We ran r²SCAN on orthorhombic ZrIrGe [Pnma, No. 62] and found that its bulk modulus B is 200 GPa.

We ran GGA-PBEsol on orthorhombic Ti$_2$WSi$_6$ [C222, No. 21] and found that its bulk modulus B is 180 GPa.

We ran HSE06+SOC on a GaAs$_{0.0625}$P$_{0.9375}$/GaAs$_{0.4375}$P$_{0.5625}$ heterostructure (substrate: GaAs$_{0.375}$P$_{0.625}$(001)) and found that its conduction band offset E$_c$(GaAs$_{0.4375}$P$_{0.5625}$) − E$_c$(GaAs$_{0.0625}$P$_{0.9375}$) is 0.192 eV, its valence band offset E$_v$(GaAs$_{0.0625}$P$_{0.9375}$) − E$_v$(GaAs$_{0.4375}$P$_{0.5625}$) is -0.176 eV, its calculated band gap E$_g$ of GaAs$_{0.0625}$P$_{0.9375}$ is 2.00 eV and its calculated band gap E$_g$ of GaAs$_{0.4375}$P$_{0.5625}$ is 2.02 eV.

When the Ag (111)/TaN-ended ε-Fe2N-structured Ta$_2$N (11$\bar{2}$1) interface is calculated with r2SCAN+rVV10, the separation work is 2.52 J/m², the work of adhesion (lesser of the work of separation and twice the metal surface energy) is 2.48 J/m², the wetting angle is 0 deg and the film–substrate separation is 2.37 Å.

We ran r2SCAN+rVV10 with HSE06 band edges on monolayer WSi$_2$N$_4$ stacked on monolayer ZrSe$_3$ (remark: this method failed a lab check: barrier for holes) and found that its valence band offset E$_v$(ZrSe$_3$) − E$_v$(WSi$_2$N$_4$) is -0.0964 eV.

We ran r2SCAN+rVV10 on orthorhombic PbZrO$_3$ (001)/zinc-blende ZnTe (100) and found that its ideal work of separation (W$_{sep}$) is 1.01 J/m², its shortest interatomic distance across the interface is 1.91 Å and its potential step due to the interface dipole is -0.995 eV.

When monolayer SnSe on Ti(10-10) is calculated with r2SCAN+rVV10 (remark: the sheet didn't stay whole), the unrelaxed interfacial cleavage energy is 2.97 J/m², the vertical separation d$_z$ at the interface is 1.62 Å, the WF of the contact is 3.93 eV and the vacuum level with the sheet relative to that without it is 0.0348 eV.

When a monoclinic GaAl$_2$N$_3$(101) slab [Cm, No. 8] is calculated with r2SCAN+rVV10, the γ$_{surf}$ is 2.44 J/m².

We ran r2SCAN+rVV10 with HSE06 band edges on the orthorhombic antiperovskite Ca$_3$AsN (100)/cubic Ge (110) interface and found that its valence band offset E$_v$(Ca$_3$AsN) − E$_v$(Ge) is -0.507 eV and its conduction band offset E$_c$(Ca$_3$AsN) − E$_c$(Ge) is 0.452 eV.

We ran r2SCAN+rVV10 on cubic Laves phase ScNi$_2$ (111)/hexagonal LaCu$_2$ (0001) and found that its ideal work of separation (W$_{sep}$) is 3.26 J/m², its shortest interatomic distance across the interface is 2.37 Å and its ΔΦ (ScNi$_2$ relative to LaCu$_2$) is 0.394 eV.

We ran r2SCAN+rVV10 with HSE06 band edges on F-43m AlP(110) on R-3m KLaO2(0001), fit 4 and found that its valence band offset E$_v$(AlP) − E$_v$(KLaO$_2$) is -1.03 eV and its conduction band offset E$_c$(AlP) − E$_c$(KLaO$_2$) is -3.89 eV.

When monoclinic MnPS$_3$ (001)/hexagonal PbI$_2$ (0001) [4H polytype] is calculated with r2SCAN+rVV10, the ideal work of separation (W$_{sep}$) is 0.184 J/m², the shortest interatomic distance across the interface is 3.69 Å and the potential step due to the interface dipole is 0.00539 eV.

We ran r2SCAN+rVV10 with HSE06 band edges on F-43m AlSb(100) on Fdd2 Sr3P4(100) and found that its valence band offset E$_v$(AlSb) − E$_v$(Sr$_3$P$_4$) is 0.453 eV and its conduction band offset E$_c$(AlSb) − E$_c$(Sr$_3$P$_4$) is 0.506 eV.

When cubic TiRu (111)/hexagonal CdS (0001)A, lattice match 3 is calculated with r2SCAN+rVV10, the shortest interatomic distance across the interface is 2.35 Å and the potential step due to the interface dipole is -0.0907 eV.

We ran r2SCAN+rVV10 on Pm-3m NiAl(110) on R3c Ag3AsSe3(11-20) and found that its shortest interatomic distance across the interface is 2.37 Å and its potential step due to the interface dipole is 0.135 eV.

When monoclinic SrGa$_4$O$_7$ (110) contacted by cubic ScAs (100) is calculated with r2SCAN+rVV10 with HSE06 band edges (remark: this method failed a lab check: a barrier's change between two metals on one substrate), the electron Schottky barrier is 0.480 eV and the hole Schottky barrier is 3.89 eV.